Calculated properties

Q: What does BLYP give for a neutral S monovacancy (site 1 of 2) in a sheet of Zr$_{2}$S$_{2}$SeTe (36-site supercell)?
A: The E$_{vac}$ − E$_{F}$ is 4.4 eV.

Q: What does DFT-PBEsol give for a (110)-oriented tetragonal molybdenum monoboride surface (6.5 Å slab)?
A: The E$_{vac}$ − E$_{F}$ is 4.7 eV.